Calculated properties

CaAsP2 (space group P-1, triclinic) | GGA-PBEsol | Voigt–Reuss–Hill shear modulus: 27.96 GPa | Young's modulus E in the Hill approximation: 71.46 GPa | Voigt-Reuss-Hill Poisson ratio ν_VRH: 0.278 | longitudinal wave speed cL in a polycrystal: 5.014 km/s | transverse sound velocity vt of the polycrystalline aggregate: 2.781 km/s | θD^el: 338.0 K
InGaAl3P5 (space group Imm2, orthorhombic) | MACE-MPA-0+D3(BJ) (machine-learned potential) | Voigt–Reuss–Hill shear modulus: 40.18 GPa | Young's modulus E in the Hill approximation: 105.2 GPa | Voigt-Reuss-Hill Poisson ratio ν_VRH: 0.309 | Vickers hardness predicted by an empirical model: 6.068 GPa | longitudinal wave speed cL in a polycrystal: 6.659 km/s | transverse sound velocity vt of the polycrystalline aggregate: 3.498 km/s
LaPbO2Cl (space group P21/m, monoclinic) | SevenNet-0+D3(BJ) (machine-learned potential) | Voigt–Reuss–Hill shear modulus: 12.19 GPa | Young's modulus E in the Hill approximation: 33.14 GPa | Voigt-Reuss-Hill Poisson ratio ν_VRH: 0.359 | longitudinal wave speed cL in a polycrystal: 2.990 km/s | transverse sound velocity vt of the polycrystalline aggregate: 1.402 km/s | θD^el: 167.3 K
Ag3Br2Cl3 (space group Cm, monoclinic) | PET-OMat-S (machine-learned potential) | Voigt–Reuss–Hill shear modulus: 6.15 GPa | Young's modulus E in the Hill approximation: 15.79 GPa | ω_max(Γ) of the simulation cell: 261.9 cm-1 | energy relative to the composition-weighted average of Ag3Cl5 and Ag3Br5 in their C2/m forms: 0.505 meV/atom | Voigt-Reuss-Hill Poisson ratio ν_VRH: 0.283 | longitudinal wave speed cL in a polycrystal: 2.171 km/s
Ba3In2O4S2 (space group I4/mmm, tetragonal) | SevenNet-0 (machine-learned potential) | Voigt–Reuss–Hill shear modulus: 28.04 GPa | Young's modulus E in the Hill approximation: 74.18 GPa | elastic stiffness constant C11: 124.1 GPa | elastic stiffness constant C12: 90.15 GPa | elastic stiffness constant C13: 31.02 GPa | elastic stiffness constant C33: 99.63 GPa
Cu3AgZn2Sn2S8 (space group P1, triclinic) | GGA-PBEsol | Voigt–Reuss–Hill shear modulus: 24.99 GPa | Young's modulus E in the Hill approximation: 67.26 GPa | ω_max(Γ) of the simulation cell: 347.1 cm-1 | energy relative to the composition-weighted average of Cu2ZnSnS4 and Ag2ZnSnS4 in their Pmc21 forms: 3.676 meV/atom | Voigt-Reuss-Hill Poisson ratio ν_VRH: 0.346 | longitudinal wave speed cL in a polycrystal: 4.722 km/s
bcc vanadium | PET-OMat-S (machine-learned potential) | Voigt–Reuss–Hill shear modulus: 11.83 GPa | Young's modulus E in the Hill approximation: 34.67 GPa | elastic stiffness constant C11: 236.2 GPa | elastic stiffness constant C12: 130.8 GPa | elastic stiffness constant C44: 1.16 GPa | Voigt-Reuss-Hill Poisson ratio ν_VRH: 0.465; vs experiment: shear modulus 46.7 GPa (A2), Young's modulus 130 GPa (293 K), C11 228 GPa (single crystal), C12 119 GPa (single crystal, 300 K), C44 43.2 GPa (bcc, 298 K), Poisson's ratio 0.365 (isotropic mean value)
In3Al2GaAs3Sb3 (space group P31m, trigonal) | SevenNet-l3i5 (machine-learned potential) | Voigt–Reuss–Hill shear modulus: 19.72 GPa | Young's modulus E in the Hill approximation: 51.93 GPa | ω_max(Γ) of the simulation cell: 311.4 cm-1 | energy relative to the composition-weighted average of InGaAsSb and InAlAsSb in their P3m1 forms: -0.067 meV/atom | Voigt-Reuss-Hill Poisson ratio ν_VRH: 0.317 | Vickers hardness predicted by an empirical model: 2.977 GPa